At the HSE06@PBE level, HfSnO4 (F-43m, No. 216) shows a calculated bandgap energy of 5.45 eV.
At the PBEsol level, SrCa2F6 (P-3m1) (-3.6% biaxial strain in the (0001) plane) shows a length of lattice vector a of 3.780 angstrom, a lattice parameter c of 9.926 angstrom, a mass density of 3.810 g/cm3, an average nearest-neighbour interatomic distance of 2.347 angstrom, a shortest bond length from F to its first coordination sphere of 2.326 angstrom and a longest F–X distance (X = first-shell neighbor) of 2.713 angstrom.
At the PBEsol level, Hf2Zr4Ni3Pt3Ge6 (P-4m2) shows a hole effective mass mh* harmonically averaged over directions of 0.507 mₑ.
According to LDA, ZnSnO2 (P4mm, No. 99) (remark: doubtful) has a hole effective mass mh* harmonically averaged over directions of 1.046 mₑ.
According to PBEsol, Ca5As3H (P63/mcm) (+2% biaxial strain in the (0001) plane) (remark: doubtful) has a CBM effective mass of 0.93 mₑ.
At the PBEsol level, InGaAlSb3 (P3m1, No. 156) (remark: doubtful) shows a polycrystalline shear modulus in the Voigt-Reuss-Hill approximation of 23.02 GPa, a modulus of elasticity (Hill average) of 59.64 GPa, an elastic modulus C11 of 80.25 GPa, an elastic modulus C12 of 38.11 GPa, an elastic modulus C13 of 26.40 GPa and an elastic modulus C33 of 95.15 GPa.
According to LDA, antimony telluride (Sb2Te3) (R-3m, No. 166) has an elastic modulus C44 of 48.99 GPa.
According to r2SCAN, KScTi2O6 (Amm2, No. 38) has a length of lattice vector a of 7.657 angstrom, a b-axis lattice constant of 5.440 angstrom, a lattice parameter c of 5.687 angstrom, a mass density of 3.866 g/cm3 and an average nearest-neighbour interatomic distance of 1.969 angstrom.
According to PBE, an atomically thin sheet of molybdenum ditelluride (MoTe2) (in-plane uniaxial ε = -1%, ⊥ shortest lattice translation) has a WF of 4.52 eV.
At the EAM (force field) level, Ni2Cu5 (C2/m, No. 12) ((001)-plane biaxial strain: +3.6%) shows an atomic volume of 12.0 Å3/atom.
At the PET-MAD-S 1.6 (machine-learned potential) level, Ba3Sn2Te7 (I4/mmm) shows an atomic volume of 37.7 Å3/atom.
At the r2SCAN level, Nd2PtO4 (Cmmm, No. 65) (lattice fixed to that of Nd2NiO4) shows a maximum site-projected spin moment of 3.001 μB.
According to PBE, Sn2SSe (Pmm2) (-1.5% uniaxial strain along [010]) (remark: without LO-TO splitting) has a highest Γ-point phonon frequency of 118 cm⁻¹.
According to EAM (force field), face-centered cubic palladium has a bulk modulus B of 195 GPa. When it is measured, the bulk modulus is 180.8 GPa (fcc).
At the PBE level, ScIn3N4 (Pm-3m) shows an atomic volume of 12.9 Å3/atom.
At the MACE-MPA-0 (machine-learned potential) level, TiGeO4 (Cmmm) (on the lattice of SnGeO4) shows a lowest optical phonon frequency at Γ (imaginary shown as negative) of -125.5 cm⁻¹.
According to LDA, TiIrO4 (Cmmm, No. 65) (under uniaxial strain of +1% in the [001] direction) has a density of states within about 0.2 eV of the Fermi energy of 0.366 states/eV per atom.
At the PBEsol level, HfMoN2 (P-6m2) (-1.6% uniaxial strain along [1-100]) shows a mean ε_trans of 0.647 %.
According to PET-OMat-S (machine-learned potential), TiTaCo6 (P4/mmm, No. 123) (remark: without LO-TO splitting) has a highest Γ-point phonon frequency of 272 cm⁻¹.
According to PBE+D3(BJ), ordered W0.75Mo0.25SSe (P3m1, No. 156) ((0001)-plane biaxial strain: -2%) has an atomic volume of 17.9 Å3/atom.
According to PBE, rock-salt lead telluride (Fm-3m, No. 225) ((110)-plane biaxial strain: -1.5%, cell clamped out of plane) (remark: doubtful) has a mean electronic dielectric constant ε∞ of 28.31 and a mean long-wavelength refractive index of 5.321. In experiments on unstrained PbTe (Fm-3m), the refractive index is 5.7 (infrared). In experiments on unstrained PbTe (NaCl type, Fm-3m), the electronic permittivity is 32.8 (300 K).
According to RPBE, PdSn (Pnma, No. 62) ((010)-plane biaxial strain: -0.5%) has a density of states within about 0.2 eV of the Fermi energy of 0.269 states/eV per atom, an energy relative to the unstrained structure of 0.156 meV atom⁻¹ and an average in-plane normal stress (+ tensile, − compressive) of -0.345 GPa.
According to CHGNet 0.3.0 (machine-learned potential), ScGa2AlO6 (R3, No. 146) ((0001)-plane biaxial strain: -3%) has an atomic volume of 9.8 Å3/atom.
According to CHGNet 0.3.0 (machine-learned potential), Ca2GaVO6 (P21/c) has a bulk modulus B of 149 GPa.